DFT results

crystal, symmetry, method, result
α-Ga4GeO8, C2/m, r2SCANh, "electronic permittivity 3.47; lowest optical vibration at Γ 112 cm⁻¹; highest vibration at Γ, with the longitudinal shift 839 cm⁻¹"
InSiS3, P-31m, r²SCAN, electronic permittivity 6.25